DFT results

- R-Nb2O5, (100)-oriented surface, 12.9 Å film: DFT (PBE) average nearest-neighbor distance ⟨d_NN⟩ 1.850 Å, z_max − z_min of the slab's atomic positions 11.04 Å, shortest interatomic distance d_min 1.758 Å
- sudburyite (PdSb) in P63/mmc, (11-20) surface, 8.1 Å film: DFT-LDA average nearest-neighbor distance ⟨d_NN⟩ 2.640 Å, z_max − z_min of the slab's atomic positions 6.145 Å, shortest interatomic distance d_min 2.594 Å
- CoSe4V2 in C2/m, (010)-oriented surface, 8.3 Å film: DFT (PBEsol) average nearest-neighbor distance ⟨d_NN⟩ 2.337 Å, z_max − z_min of the slab's atomic positions 7.204 Å, shortest interatomic distance d_min 2.236 Å
- L12 Ni3Pt, (111)-oriented surface, 6.2 Å film: DFT (PBEsol) average nearest-neighbor distance ⟨d_NN⟩ 2.502 Å, z_max − z_min of the slab's atomic positions 4.151 Å, shortest interatomic distance d_min 2.487 Å
- CMoN2Ta2 in Amm2, (010)-oriented surface, 13.6 Å film: r2SCAN meta-GGA average nearest-neighbor distance ⟨d_NN⟩ 2.042 Å, z_max − z_min of the slab's atomic positions 12.66 Å, shortest interatomic distance d_min 1.989 Å
- SbSe4Ta in Cm, 2D slab, 2 layers: PBE+D3(BJ) average nearest-neighbor distance ⟨d_NN⟩ 2.619 Å, thickness between the outermost atoms 9.641 Å, average interlayer spacing 6.202 Å
- Al2Mg, (11-20)-cut slab, about 7 Å thick ({110} on the underlying cubic axes), with Sn for the outermost Al: DFT-LDA average nearest-neighbor distance ⟨d_NN⟩ 2.828 Å, thickness between the outermost atoms 6.083 Å, distance from a substituent to the closest unsubstituted atom of the slab 2.842 Å
- cementite (CFe3), (100)-oriented surface, 10.0 Å film: DFT (PBE) average nearest-neighbor distance ⟨d_NN⟩ 1.961 Å, z_max − z_min of the slab's atomic positions 9.235 Å, shortest interatomic distance d_min 1.835 Å
- Cl3K2Na in P-3m1, (11-20)-oriented surface, 4.3 Å film: DFT (PBE) average nearest-neighbor distance ⟨d_NN⟩ 2.834 Å, z_max − z_min of the slab's atomic positions 2.128 Å, shortest interatomic distance d_min 2.666 Å
- NiAs-type SnCu in P63/mmc, (10-10) surface, 10.6 Å film: DFT-LDA average nearest-neighbor distance ⟨d_NN⟩ 2.538 Å, z_max − z_min of the slab's atomic positions 8.993 Å, shortest interatomic distance d_min 2.464 Å
- AgO4Tc in I41/a, (001)-oriented surface, 8.3 Å film: DFT-LDA average nearest-neighbor distance ⟨d_NN⟩ 1.826 Å, z_max − z_min of the slab's atomic positions 7.486 Å, shortest interatomic distance d_min 1.702 Å
- CoNi3Pt2 in C2/m, (100)-oriented surface, 6.4 Å film: DFT (PBE) average nearest-neighbor distance ⟨d_NN⟩ 2.532 Å, z_max − z_min of the slab's atomic positions 4.157 Å, shortest interatomic distance d_min 2.513 Å
- Al2C3Ga2 in R-3m, (11-20)-oriented surface, 5.0 Å film: DFT (PBE) average nearest-neighbor distance ⟨d_NN⟩ 1.963 Å, z_max − z_min of the slab's atomic positions 3.612 Å, shortest interatomic distance d_min 1.918 Å
- As4Fe in C2/c, (001)-oriented surface, 14.8 Å film: DFT (PBEsol) (remark: doubtful) average nearest-neighbor distance ⟨d_NN⟩ 2.307 Å, z_max − z_min of the slab's atomic positions 12.77 Å, shortest interatomic distance d_min 2.207 Å
- W3Mo in Cmmm, (010) surface, 6.7 Å film: DFT (PBE) average nearest-neighbor distance ⟨d_NN⟩ 2.688 Å, z_max − z_min of the slab's atomic positions 4.351 Å, shortest interatomic distance d_min 2.683 Å
- HfTiSi2 in P21/m, (010) surface, 3.7 Å film: DFT (PBE) average nearest-neighbor distance ⟨d_NN⟩ 2.542 Å, z_max − z_min of the slab's atomic positions 2.145 Å, shortest interatomic distance d_min 2.415 Å
- Te4TiZr in P2/m, 2D slab, 2 layers: rev-vdW-DF2 average nearest-neighbor distance ⟨d_NN⟩ 2.809 Å, thickness between the outermost atoms 10.26 Å, average interlayer spacing 6.644 Å
- NiRuSi2 in P21, (001)-oriented surface, 13.7 Å film: DFT (PBEsol) average nearest-neighbor distance ⟨d_NN⟩ 2.362 Å, z_max − z_min of the slab's atomic positions 12.12 Å, shortest interatomic distance d_min 2.333 Å
- MgO in Fm-3m, (110)-oriented surface, 18.0 Å film: DFT (PBE) average nearest-neighbor distance ⟨d_NN⟩ 2.088 Å, z_max − z_min of the slab's atomic positions 16.45 Å, shortest interatomic distance d_min 2.019 Å
- BiGeSbTe4 in R3m, 2D slab, 1 layer: rVV10 average nearest-neighbor distance ⟨d_NN⟩ 3.036 Å, thickness between the outermost atoms 11.44 Å, a-axis length 4.338 Å
- Al2AsGa2P3 in Cm, (010)-oriented surface, 9.8 Å film: DFT (PBE) average nearest-neighbor distance ⟨d_NN⟩ 2.367 Å, z_max − z_min of the slab's atomic positions 8.476 Å, shortest interatomic distance d_min 2.307 Å
- PtSiZr in F-43m, (110)-oriented surface, 8.7 Å film: DFT (PBE) average nearest-neighbor distance ⟨d_NN⟩ 2.551 Å, z_max − z_min of the slab's atomic positions 6.627 Å, shortest interatomic distance d_min 2.454 Å
- Cd2HgS2Se in P3m1, (11-20)-oriented surface, 8.5 Å film: DFT (PBE) average nearest-neighbor distance ⟨d_NN⟩ 2.532 Å, z_max − z_min of the slab's atomic positions 7.053 Å, shortest interatomic distance d_min 2.502 Å
- NbO5Ta in Pmn21, (100)-oriented surface, 9.5 Å film: DFT-LDA average nearest-neighbor distance ⟨d_NN⟩ 1.886 Å, z_max − z_min of the slab's atomic positions 8.532 Å, shortest interatomic distance d_min 1.800 Å
- PS3Zn in C2/m, 2D slab, 2 layers: r2SCAN+D3(BJ) average nearest-neighbor distance ⟨d_NN⟩ 2.127 Å, thickness between the outermost atoms 9.664 Å, average interlayer spacing 6.466 Å
- GaAl4As5 in Cm, (010) surface, 6.0 Å film: r2SCAN meta-GGA average nearest-neighbor distance ⟨d_NN⟩ 2.435 Å, z_max − z_min of the slab's atomic positions 4.472 Å, shortest interatomic distance d_min 2.417 Å
- AsNiSi in F-43m, (110)-oriented surface, 5.9 Å film: DFT-LDA average nearest-neighbor distance ⟨d_NN⟩ 2.325 Å, z_max − z_min of the slab's atomic positions 4.030 Å, shortest interatomic distance d_min 2.235 Å
- Co2Fe2Mn in Imm2, (010)-oriented surface, 3.5 Å film: DFT (PBEsol) average nearest-neighbor distance ⟨d_NN⟩ 2.413 Å, z_max − z_min of the slab's atomic positions 2.220 Å, shortest interatomic distance d_min 2.400 Å
- W in Im-3m, (111)-oriented surface, 3.6 Å film: DFT (PBEsol) average nearest-neighbor distance ⟨d_NN⟩ 2.489 Å, z_max − z_min of the slab's atomic positions 2.322 Å, shortest interatomic distance d_min 2.322 Å
- pyrite-type PdSe2, (001)-oriented surface, 6.1 Å film: DFT-LDA average nearest-neighbor distance ⟨d_NN⟩ 2.452 Å, z_max − z_min of the slab's atomic positions 4.587 Å, shortest interatomic distance d_min 2.431 Å
- Se4SnTi in Pmn21, 2D slab, 1 layer: rVV10 average nearest-neighbor distance ⟨d_NN⟩ 2.632 Å, thickness between the outermost atoms 3.196 Å, a-axis length 3.676 Å, length of lattice vector b 6.687 Å
- AsGa3Sb2 in Imm2, (010)-oriented surface, 19.0 Å film: r2SCAN meta-GGA average nearest-neighbor distance ⟨d_NN⟩ 2.523 Å, z_max − z_min of the slab's atomic positions 17.42 Å, shortest interatomic distance d_min 2.428 Å